First-principles data

compound; space group; system; theory; result
Li2ScCu2Al; P3m1; no spin; PBE; "ρ 3.74 g/cm^3; cohesive energy 3.22 eV atom⁻¹; total density of states (TDOS) at E_F 0.48 per eV per atom"
Li2HfTeO6; #146; -; r²SCANh; "theoretical smallest direct band-gap energy E_g,dir 5.39 eV; ρ 6.57 g/cm^3; energy relative to competing phases -13 meV/atom"
Rb2PtCl4F2; #139; -; r²SCAN+rVV10; enthalpy of formation -1.80 eV atom⁻¹
CuSb2Xe4F20; #82; -; r²SCAN+rVV10; "ρ 4.24 g/cm^3; energy relative to competing phases 0 meV/atom; cohesive energy 2.65 eV atom⁻¹"